First-principles data

According to r²SCAN, a Si vacancy near the interface of nitrided SiO2 on Si0.75Ge0.25(110) strained to Si (2.7 Å from interface 1 on the Si0.75Ge0.25 side, at a site with 2 Ge and 2 Si nearest neighbours) (remark: one site in one model; one charge is only metastable; a nearby site is lower; a lower state of another sort isn't counted; includes a wider rearrangement of the stack; its rebonding leaves an atom further out short of a bond; not converged with the cell's size; the same calculation in HSE06 missed its lab check) has a thermodynamic charge-state transition energy (+2/+1) from the valence band top of Si0.75Ge0.25 of -0.65 eV.
At the DD-PBE0 on HSE06 geometries level, C on O's site next to S on O's site in β-Ga2O3 (C2/m) (charge +1, spin 1/2, on the O site with 3 Ga at a mean 1.91 Å and the O site with 3 Ga at a mean 1.91 Å, about C1 symmetry, nucleus: Ga with 3 O at 1.80 to 1.82 Å and 1 S at 2.23 Å, 3.14 Å from the atom with the most spin) (remark: this charge is never the stable one; the isotropic part lacks core polarization) shows an A_iso(⁶⁹Ga) of 35.3 MHz and an axial hyperfine coupling constant b of ⁶⁹Ga (with A∥ = a + 2b) of 3.38 MHz.
At the optB86b-vdW on r²SCAN geometries level, Ti migration by the interstitial mechanism in ZrB2 (P6/mmm) (remark: not checked against measurements; may not be converged with the cell's size; a lower path may be missing) shows a solution energy at the highest saddle point, relative to bulk Ti of 11.58 eV.
At the RPBE//r²SCAN+rVV10 level, the etch reaction PdCl2(s) + C2H6(g) → PdCl(C2H5)(g) + HCl(g) of PdCl2(s) (Pnnm) (remark: only r2SCAN+rVV10 has a lab check's verdict) shows an energy change of the overall reaction per etched atom of 1.53 eV.
At the DD-PBE0 on HSE06 geometries level, interstitial Cr (Cr_{i}) in zinc-blende Si0.5Ge0.5 (an ordered alloy, charge +1, spin 5/2, about Td symmetry, nucleus: Si with 4 Ge at 2.39 to 2.47 Å and 1 Cr at 2.51 Å, 2.51 Å from the atom with the most spin, mean of 4 alike) shows a Voronoi spin population of the atom of 0.092 electrons.
According to r²SCAN on HSE06 geometries, the Zr-Hf pair (ZrAl–HfAl) in AlN (charge 0, spin 1, about Cs symmetry, nucleus: Al with 4 N at 1.86 to 1.90 Å, 3.2 Å from the atom with the most spin, mean of 2 alike) (remark: the ground state is unsure) has a Voronoi spin population of the atom of 0.005 electrons.
According to r²SCAN on r²SCAN+rVV10 geometries, an N atom (in C6H14NSi; bonded to 2 C and Si) of reacted SiH3(NiPr2) (split into C6H14NSi (on Ta) and 3 × H (on Ta)) on adsorbate-free Ta (110) facet (surface coverage 0.81 nm⁻²) (remark: other products may be lower) has a Bader atomic charge q(N) in the electronic ground state of -1.54 e, an atoms-in-molecules (AIM) charge on N with the core vacancy present and its charge counted of -1.34 e and a ΔN_Bader of the adsorbate (core-hole state minus ground state, overestimates charge transfer) of 0.78.
At the r²SCAN on HSE06 geometries level, vanadium (V, which isn't a vacancy) on Al's site in alpha-Al2O3 (R-3c) (charge +1, spin 1/2, about C1 symmetry, nucleus: V with 6 O at 1.80 to 2.00 Å, part of the defect and with the most spin) (remark: transition-metal guests' couplings missed their lab check; the orbital term is left out, and may be large) shows an isotropic hyperfine constant a_iso of vanadium-51 of -95.2 MHz and a ⁵¹V anisotropic hyperfine coupling constant b (A∥ = A_iso + 2b) of -103 MHz.
According to r²SCAN+rVV10, the band of the torsion of OH bonded to Si (the 2nd highest in wavenumber of 3 such; one mode per cell) at the reacting site after the step Si-O-H* + HfCl4 → Si-O-HfCl3* + HCl (earlier: SiCl4 binds at O-H and loses Cl as HCl, then H2O replaces the grafted group's Cl with OH, releasing HCl (three times)) on (101)-oriented alpha-cristobalite SiO2 with 4.9 Q3 Si-OH surface sites per nm² (cell area 1.6 nm²) (remark: such values missed their lab check in r2SCAN+rVV10; the product may have lower forms; less sure, as it couples to atoms that were held) has a band position (harmonic approximation) of 580 cm⁻¹ and a harmonic frequency with H replaced by D of 426 cm⁻¹.
At the HSE06 + transition-state theory with r²SCAN prefactors level, hydrogen interstitial defect in a-In-W-O, In/W = 5/1 (simulation cell of 165 atoms, sample ID 6) (remark: a learned potential made the glass; the activation energy is too high, to judge by measurements on In-Ga-Zn oxides) shows a trap-limited defect diffusivity at 200 °C as log10(D in cm²/s), EF at the CBM, trapping in charge state -1 of -15.5 and a trap-limited defect diffusivity at 400 °C as log10(D in cm²/s), EF at the CBM, trapping in charge state -1 of -10.9.
At the r²SCAN level, an As• defect bonded to one each of Al, Ga and In near the Al2O3/In0.5Ga0.5As(001) (As-terminated) interface (1.0 Å into the In0.5Ga0.5As from interface 2, the lower As-terminated (001) face of In0.5Ga0.5As against Al2O3, total charge 0, reaction: As-H + NH3 → As-NH2 + H2) (remark: one path at one site in one model; not checked against measurements) shows an Ea,fwd of 2.30 eV, a reverse barrier of 0.92 eV and a reaction energy ΔEr (EFS − EIS) of 1.38 eV.
At the harmonic transition-state theory on rev-vdW-DF2 level, CH3OH* → CH2OH* + H* on Mo(321) precovered with 3.0 (CH3)3CN/nm² (surface cell area 1.67 nm²) (remark: this method missed its lab check on clean surfaces' barriers; the layer has a lower arrangement that the search missed; the layer rearranges into a higher form than its reference, and a lower one may exist; the search may have missed a lower arrangement of the layer) shows a log10 of the forward rate constant in s⁻¹ at 200 °C of 5.3, a log10 of the forward rate constant in s⁻¹ at 300 °C of 6.6, a log10 of the forward rate constant in s⁻¹ at 400 °C of 7.5 and a log10 of the reverse reaction rate per site in s⁻¹ at unit coverages and 300 °C of -1.3.
At the HSE06 level, substitutional Ge on the Zn site (GeZn) in ZnSe (total magnetic moment 0 μB for q = +2 and 1 μB for q = +1) (remark: such barriers missed their lab check, and real ones can be far lower) shows an activation barrier for capture of an electron at charge +2, Marcus model of 0.23 eV, a classical hole-capture energy barrier from the crossing of the configuration-coordinate curves, initial charge +1 of 0.19 eV and a Marcus barrier height for hole trapping at the defect with charge +1 of 0.14 eV.
According to r²SCAN, the Ga-In pair (Ga_{i}–In_{Ga}) in GaN (charge +1, atom: N with 3 Ga at 1.92 to 1.94 Å and 1 In at 2.11 Å, 2.1 Å from the defect) has a ground-state q_Bader(N) of -1.60 e and a Δq_Bader(N) relative to the pristine bulk of 0.01 e.
According to G0W0@ωB97X-D3(BJ)//ωB97X-D3(BJ), gaseous Si(CH2Ph)Cl3 (name: (benzyl)trichlorosilane) has an electron binding energy of occupied level 7, numbered downward from the highest with degenerate levels taken together of 12.7 eV, an electron binding energy of occupied level 8, numbered downward from the highest with degenerate levels taken together of 12.8 eV, an electron binding energy of occupied level 9, numbered downward from the highest with degenerate levels taken together of 13.8 eV, an electron binding energy of occupied level 10, numbered downward from the highest with degenerate levels taken together of 14.2 eV, an electron binding energy of occupied level 11, numbered downward from the highest with degenerate levels taken together of 14.3 eV and an electron binding energy of occupied level 12, numbered downward from the highest with degenerate levels taken together of 14.7 eV.
At the rev-vdW-DF2 level, the surface reaction W(C2H4)Cl5_ads → WCl5_ads + C2H4_ads over W(110) (remark: this method missed its lab check; the path may rise further; only an estimate, as no saddle converged) shows a transition-state energy relative to the adsorbed reactant of 0.02 eV.
According to LAK ΔSCF on r²SCAN geometries, an O atom (bonded to 2 Zr at 2.06 to 2.49 Å and 2 Hf at 2.16 to 2.23 Å; 2.3 Å from the defect's centre; 4.3 Å into the orthorhombic Hf0.5Zr0.5O2 from the electrode's outer plane that the polarization points towards) at an O vacancy (2.1 Å into the orthorhombic Hf0.5Zr0.5O2 from the electrode's outer plane that the polarization points towards) in a stack of orthorhombic Hf0.5Zr0.5O2 MIM structure (W(001) electrodes, O excess of 6.0 atoms/nm²) (remark: atoms' shifts narrowly missed their lab check; one small model of the interface; the stack has a lower, rebuilt form; the oxide's binding energies are probably too high) has an O 1s BE (vs. EF, calibrated to one measured line) of 531.23 eV.
According to r²SCAN, an O atom (neighbours Zn at 1.94 Å (which has 5 O), Zn at 1.97 Å (4 O), Zn at 1.97 Å (5 O), Zn at 2.02 Å (4 O); 2.39 Å from the defect) at interstitial H (charge -1; as H on metal; nearest metals Zn at 1.7 Å, Zn at 1.7 Å, Zn at 2.6 Å, Zn at 2.7 Å and Zn at 2.9 Å) in amorphous In-Zn-O with In:Zn = 1:2 (remark: such values missed their lab check; a learned potential made the glass; usually not the lowest form at this charge; includes a lasting rearrangement of the glass) has a C_Q(¹⁷O) of 2.16 MHz and an EFG tensor asymmetry of 0.46.
According to r²SCAN+rVV10, a Si atom (in BrSi; bonded to Br, and to 4 Co of the surface) of reacted SiBr4 (split into BrSi (on Co) and 3 × Br (on Co)) on adsorbate-free Co (0001) facet (surface coverage 1.19 nm⁻²) (remark: other products may be lower) has a d(Si–Br) of 2.20 Å, a shortest Si–Co_surf bond distance of 2.17 Å, a d_max(Si–Co_surf) of 2.63 Å and a Δz above the uppermost heavy atom of the adsorbate-free surface of 1.7 Å.
According to PBEsol on HSE06 geometries, In on Hf's site next to S on O's site in monoclinic HfO2 (P21/c) (charge 0, spin 1/2, on the O site with 3 Hf at a mean 2.08 Å, about C1 symmetry) (remark: this charge is never the stable one) has a total spin-up minus spin-down population of the Hf atoms of 0.03 electrons, a total spin-up minus spin-down population of the In atoms of 0.01 electrons, a total spin-up minus spin-down population of the O atoms of 0.52 electrons and a total spin-up minus spin-down population of the S atoms of 0.44 electrons.
According to HSE06 on r²SCAN geometries, an O atom (bonded to 2 In and 1 Ga at 1.87 to 2.13 Å) in amorphous In-Ga-Zn oxide (In:Ga:Zn = 3:1:1) (defect-free, quenched sample 7) (remark: such values missed their lab check; a learned potential made the glass) has a C_Q(¹⁷O) of 4.20 MHz.
At the B2GP-PLYP-D3(BJ)//ωB97X-D3(BJ) level, the gas-phase dissociative electron attachment e⁻ + Zr(OMe)4(PH3) → Zr(OMe)4⁻ + PH3 (remark: not checked against measurements) shows a thermodynamic energy threshold E_thr at 0 K of 0.78 eV.
According to r²SCAN, an ordered alloy formed by replacing 1 out of every 8 Ga atoms with Sn in GaAs (F-43m) (Ga7SnAs8 (F-43m), uncharged cell, stretched in the [111] direction with all other strains free to relax) has a transverse strain ε⊥ orthogonal to [1-10] and the load under an applied tensile strain of 15% of -2.3 %, a transverse strain ε⊥ orthogonal to [1-10] and the load under an applied tensile strain of 16.4% of -2.4 %, a transverse strain ε⊥ orthogonal to [1-10] and the load under an applied tensile strain of 17.5% of -2.4 %, a transverse strain ε⊥ orthogonal to [1-10] and the load under an applied tensile strain of 18.1% of -2.4 %, a transverse strain ε⊥ orthogonal to [1-10] and the load under an applied tensile strain of 18.8% of -2.4 % and a transverse strain ε⊥ orthogonal to [1-10] and the load under an applied tensile strain of 20% of -2.4 %.
At the HISS level, the Te-Bi pair (TeSi–BiSi) in Si (total magnetic moment 0 μB for q = +3 and 1 μB for q = +2) (remark: one charge is never the lowest (negative U); the pair isn't bound at some charges; such values missed their lab check) shows a reorganisation energy λ for q = +3, starting at the q = +2 equilibrium geometry of 0.23 eV, a dimensionless Huang–Rhys coupling constant S for the defect relaxing in charge state +3 from its charge +2 geometry of 16, an accepting-mode phonon energy ħΩ for charge state +3, along the +3/+2 configuration coordinate of 15 meV, a reorganisation energy λ for q = +2, starting at the q = +3 equilibrium geometry of 0.16 eV, a dimensionless Huang–Rhys coupling constant S for the defect relaxing in charge state +2 from its charge +3 geometry of 14 and an accepting-mode phonon energy ħΩ for charge state +2, along the +3/+2 configuration coordinate of 11 meV.
At the transition-state theory on ωB97M-V//r²SCAN+rVV10 level, the ligand transfer F* + SiI(CH3)3 → I* + SiF(CH3)3, which hands I to a top Zn atom (originally bonded to 4 F and 1 O) on fluorinated wurtzite ZnO(10-10), with 11.9 F per nm² (1.34 nm² cell) (remark: r2SCAN+rVV10 missed its lab check on barriers; a higher saddle may lie on the way; the surface is metastable, as it has a lower form) shows a log10 k (k in s⁻¹) at 150 °C, starting from the adsorbed state of 8.1, a log10 k (k in s⁻¹) at 250 °C, starting from the adsorbed state of 9.0 and a log10 k (k in s⁻¹) at 350 °C, starting from the adsorbed state of 9.6.
According to RPBE on rescaled r²SCAN geometries, interstitial B (B_{i}) in hexagonal MoP (P-6m2) (lowest-energy site, B coordinated by 3 P and 6 Mo, B from B2H6 with H2 as by-product) (remark: not checked against measurements) has a solution energy without ZPE correction of 2.50 eV and a heat of solution with the ZPE correction calculated in r2SCAN of 2.17 eV.
According to rev-vdW-DF2, Ti(N(CH3)2) adsorbed on Al-terminated Al3Ti(110) precovered with 8.6 C per nm² (surface cell area 1.4 nm²) (remark: the surface itself rearranges; the layer rearranges into a lower form than its reference; the layer has a lower arrangement that the search missed; may include a further rebuilding of the surface) has an adsorption-induced work function shift Δφ of -0.35 eV and a highest harmonic vibrational frequency of the adsorbate of 2979 cm⁻¹.
At the r²SCAN on r²SCAN+rVV10 geometries level, the reaction W-O + HBr → W-Br + H-O of one molecule with one W-O bond in amorphous WO3 (at one 1.7 Å bond picked for a low transition state, with the attacked W bonded to 5 O, and the leaving O to 1 W) (remark: the same calculation in r2SCAN+rVV10 missed its lab check on reaction energies; a learned potential made the glass; other bonds change too; its cells are open ones, with large voids; the search is unsure in glasses with a metal; the attacked bond doesn't fully break) shows a product-state energy with the free molecule plus empty glass as the zero of energy (negative = more stable) of -0.86 eV.
At the DD-RSH-CAM level, Ca on Ga's site in zinc-blende GaSb (F-43m) shows a dNN(Ca–Sb) at q = -1 of 2.93 Å and a magnitude of the Ca displacement from its lattice site for defect charge -1 of 2.25 Å.
At the rev-vdW-DF2 level, the band of the Ir-F stretch of F bonded to Ir (mixed with the skeletal bend at B bonded to two F and Ir; one mode per cell) at the reacting site before the step F* + BF2* → BF3 (earlier: BF3 dissociates at its bond to F) on bare (111)-oriented Ir (cell area 1.0 nm²) (remark: not checked against measurements) shows an IR band intensity per simulation cell (electric field along the surface normal) of 3.7 km/mol.
At the LAK on r²SCAN geometries level, an O atom (bonded to 1 In, 1 Ga and 1 Zn; 3.59 Å from the defect) at an O vacancy (charge 0; the missing O was bonded to 1 Ga and 2 Zn; nearest metals Zn at 1.6 Å, Ga at 1.6 Å, Zn at 2.1 Å, Zn at 3.3 Å and Ga at 3.3 Å) in a-In–Ga–Zn–O with cation ratio In:Ga:Zn = 1:1:2 (remark: such values missed their lab check; a learned potential made the glass; includes a lasting rearrangement of the glass) shows a C_Q(¹⁷O) of 5.51 MHz.
According to ωB97M-V//ωB97X-D3(BJ), bond scission in a free GaCl2(NiPr2) molecule to form GaCl2 and NiPr2 (remark: not checked against measurements) has a bond cleavage energy at 0 K of 3.14 eV.